Simulation summary

[a mean-field microkinetic model on optB88-vdW//rev-vdW-DF2 (worse than guessing on published processes)] thermal atomic layer deposition of Ru on Ru(0001) from RuCl₄ and H₂, with RuCl₄ dosed first, doses: 10 Pa for 2 s then 100 Pa for 10 s, with 5 s purges (remark: this model missed its lab check; self-limited growth): net Ru growth per cycle (200 °C) = 2.1 atoms/nm²